DFT results

## ThSe2(101) on a Cu2O(110) substrate
r²SCAN+rVV10 results
interface separation energy: 1.01 J/m^2
shortest interatomic distance across the interface: 2.13 angstrom
dipole-induced potential shift at the interface: 0.225 eV

## CsF(100) on a BaSnO3(100) substrate, lattice match 2
r²SCAN+rVV10 results
interface separation energy: 0.624 J/m^2
shortest interatomic distance across the interface: 2.06 angstrom
dipole-induced potential shift at the interface: -2.11 eV

## MnF2(101) on a HfSiO4(110) substrate
r²SCAN+rVV10 results
interface separation energy: 1.21 J/m^2
shortest interatomic distance across the interface: 2.00 angstrom
dipole-induced potential shift at the interface: -0.626 eV

## MoSi2 contact to GaAs(110)
r2SCAN results
interfacial energy σ: 1.83 J/m^2

## Cs2P3(111) on a CuInSe2(101) substrate
r²SCAN+rVV10 results
interface separation energy: 0.454 J/m^2
shortest interatomic distance across the interface: 2.22 angstrom
dipole-induced potential shift at the interface: -1.87 eV

## ordered ZnSe0.75S0.25 (R3m)
r2SCAN results
total magnetic moment per atom: 0.00 μB per atom

## Cu2ZnSiTe4(001) on a KGa3(112) substrate
r²SCAN+rVV10 results
interface separation energy: 0.663 J/m^2
shortest interatomic distance across the interface: 2.35 angstrom
dipole-induced potential shift at the interface: 0.644 eV

## CoSi2(111)/MoSi2N4 monolayer contact
r²SCAN+rVV10 with HSE06 band edges results
remark: this method failed a lab check: a barrier's change between two contacts, against spectra
n-SBH: 1.27 eV
p-SBH: 1.11 eV

## TiSe2(0001) on a ZnO2H2(010) substrate
r²SCAN+rVV10 results
remark: this method failed a lab check: work of separation
interface separation energy: 0.354 J/m^2

## Zr3NbC4 (Pm-3m)
r2SCAN results
mass per unit volume: 6.85 g/cc
decomposition energy ΔEd (compound minus competing phases): 17 meV atom⁻¹
cohesive energy (E_coh): 7.66 eV atom⁻¹
D(EF): 0.22 per eV per atom

## R-3m LiRhO2(10-14) on I-42d CuGaSe2(101)
r²SCAN+rVV10 results
interface separation energy: 0.820 J/m^2
shortest interatomic distance across the interface: 1.93 angstrom
dipole-induced potential shift at the interface: -0.750 eV

## monolayer WSSe (S side down) on Mo(110)
r²SCAN+rVV10 with HSE06 band edges results
remark: this method failed a lab check: a barrier's change between two contacts, against spectra
n-SBH: 0.592 eV
p-SBH: 1.34 eV

## Tl(0001)/WSSe monolayer (S side down) contact
r²SCAN+rVV10 with HSE06 band edges results
remark: this method failed a lab check: a barrier's change between two contacts, against spectra
n-SBH: 0.208 eV
p-SBH: 1.72 eV

## Mg2Rh5AlB2 (P4/mbm)
r2SCAN results
total magnetic moment per atom: 0.00 μB per atom

## Ti2AlN(0001) on a BaO(100) substrate, lattice match 2
r²SCAN+rVV10 results
shortest interatomic distance across the interface: 1.78 angstrom
dipole-induced potential shift at the interface: 3.02 eV

## ZnO(10-10) on a ZnCN2(110) substrate
r²SCAN+rVV10 with HSE06 band edges results
VBM of ZnO relative to ZnCN2: -0.268 eV
CBM of ZnO relative to ZnCN2: -2.67 eV

## Hf(0001) on a RhSi(111) substrate, lattice match 2
r²SCAN+rVV10 results
interface separation energy: 4.97 J/m^2
shortest interatomic distance across the interface: 2.68 angstrom
contact potential difference V_CPD: -0.111 eV

## Fm-3m TiN(100) on Fm-3m BaF2(110)
r²SCAN+rVV10 results
remark: this method failed a lab check: work of separation
interface separation energy: 0.588 J/m^2

## NaYS2(0001) on a BaHfN2(001) substrate, lattice match 2
r²SCAN+rVV10 results
interface separation energy: 0.754 J/m^2
shortest interatomic distance across the interface: 2.24 angstrom
dipole-induced potential shift at the interface: -0.834 eV

## AlGaN2(010) [wurtzite (10-10)] on a MgAl2C2(10-11) substrate
r²SCAN+rVV10 results
interface separation energy: 1.48 J/m^2
shortest interatomic distance across the interface: 1.92 angstrom
dipole-induced potential shift at the interface: 0.420 eV

## NaInSe2(11-20) on a MoSe2(0001) substrate, lattice match 2
r²SCAN+rVV10 with HSE06 band edges results
VBM of NaInSe2 relative to MoSe2: -0.389 eV
CBM of NaInSe2 relative to MoSe2: -0.00891 eV

## amorphous SiO2/HfO2 with an oxide layer of 75% Te and 25% Zr
r2SCAN results
remark: a learned potential made the glass
extra thickness: 3.36 angstrom
formation energy E_f per cation (crystalline oxide reference): -0.151 eV

## Ni(111) coating on SrO(001)
r²SCAN+rVV10 results
remark: this method failed a lab check: a work of adhesion's change between two substrates
work of interfacial separation per unit area: 0.970 J/m^2
interfacial work of adhesion (bounded above by 2γ of the metal): 0.966 J/m^2
contact angle: 128 deg

## MoSi2-type FeAl2 (I4/mmm)
r2SCAN results
V/N: 12.7 Å³ per atom

## Cu2CdIn2Se5 (C2221), (501) surface
r2SCAN results
surface energy: 0.43 J/m^2

## Pd(001) coating on WO3(001)
r²SCAN+rVV10 with HSE06 band edges results
n-SBH: 0.339 eV

## CH on PtTeS
r²SCAN+rVV10 with HSE06 band edges results
remark: unreliable, as it has next to no gap
CBM of CH relative to PtTeS: 3.55 eV

## AlxGa1−xN (x = 0.1875)/GaN heterojunction, strained to Al0.5Ga0.5N (0001)
HSE06 + SOC results
CBM of GaN relative to Al0.1875Ga0.8125N: -0.205 eV
computed band gap of Al0.1875Ga0.8125N: 3.65 eV
computed band gap of GaN: 3.29 eV

## Cd contact to InGaAs2(001)
r²SCAN with HSE06 band edges results
remark: this method failed a lab check: a barrier's change between two contacts on one III–V crystal; this method failed a lab check: a barrier's change between two nitrides or other such compounds on Si or Ge
n-SBH: 0.205 eV
p-SBH: 0.314 eV

## F-43m CdS(110) on Pnma Sb2Se3(100)
r²SCAN+rVV10 results
interface separation energy: 0.360 J/m^2
shortest interatomic distance across the interface: 3.09 angstrom
dipole-induced potential shift at the interface: 0.644 eV

## Pr2BiO2 (I4/mmm)
r2SCAN results
V/N: 23.1 Å³ per atom

## Al(110) contact to Sr3Sn2O7(100), lattice match 2
r²SCAN+rVV10 with HSE06 band edges results
remark: this method failed a lab check: a barrier's change between two metals on one substrate
n-SBH: -0.209 eV
p-SBH: 4.34 eV